DFT results

At the r²SCAN level, Ti$_{6}$Ge$_{5}$ in Ibam shows an elastic shear modulus of 93 GPa and a Young's modulus of elasticity of 227 GPa.

According to r²SCAN, K$_{2}$Cu$_{2}$Te$_{5}$ in Cmcm has an elastic shear modulus of 15.1 GPa and a Young's modulus of elasticity of 38 GPa.

According to r²SCAN, Ti$_{3}$Zn$_{2}$O in P4$_{1}$32 has an elastic shear modulus of 101 GPa and a Young's modulus of elasticity of 248 GPa.

At the r²SCAN level, VGe$_{2}$ (vanadium digermanide) in P6$_{2}$22 shows an elastic shear modulus of 114 GPa and a Young's modulus of elasticity of 271 GPa.

According to r²SCAN, spinel sodium tungstate has an elastic shear modulus of 34 GPa and a Young's modulus of elasticity of 86 GPa.

At the r²SCAN level, ZnTi$_{5}$N$_{6}$ in C2/m shows an elastic shear modulus of 178 GPa and a Young's modulus of elasticity of 441 GPa.

At the r²SCAN level, ScCoSi$_{3}$ in Cmmm shows an elastic shear modulus of 79 GPa and a Young's modulus of elasticity of 200 GPa.

According to r²SCAN, Hf$_{2}$ZrSi$_{2}$ in Pmc2$_{1}$ has an elastic shear modulus of 103 GPa and a Young's modulus of elasticity of 250 GPa.

At the r2SCAN+rVV10 level, HgBeTe₂ in I4̄2d, no. 122 shows an elastic shear modulus of 25 GPa and a Young's modulus of elasticity of 64 GPa.

According to r²SCAN, Co$_{7}$Si in Fm$\bar{3}$m has an elastic shear modulus of 86 GPa and a Young's modulus of elasticity of 225 GPa.

According to r²SCAN, Ti2Ge3 in Cmce has an elastic shear modulus of 60 GPa and a Young's modulus of elasticity of 153 GPa.

According to r²SCAN, LiPdH$_{3}$ in Pm$\bar{3}$m has an elastic shear modulus of 41 GPa and a Young's modulus of elasticity of 108 GPa.

Experiment gives Sc2O3 (Ia-3) a Young's modulus of 225 GPa (ceramic). Experiment gives Sc2O3 (cubic, Ia-3) a shear modulus of 90 GPa (293 K). According to r²SCAN, Gd2S3-type scandium oxide has an elastic shear modulus of 81.7 GPa and a Young's modulus of elasticity of 213 GPa.

At the r²SCAN level, ScZr9Al2 in P4/mmm shows an elastic shear modulus of 48 GPa and a Young's modulus of elasticity of 122 GPa.

At the r²SCAN level, YCoGa$_{3}$Ge in I4/mmm shows an elastic shear modulus of 48 GPa and a Young's modulus of elasticity of 121 GPa.

According to r2SCAN+rVV10, rock-salt BaTe in Fm-3m has an elastic shear modulus of 18.7 GPa and a Young's modulus of elasticity of 47 GPa.